With r2SCAN, from the Fermi surface, we obtain for rock-salt ScSe (space group Fm-3m) an average plasma frequency of 6.03 eV.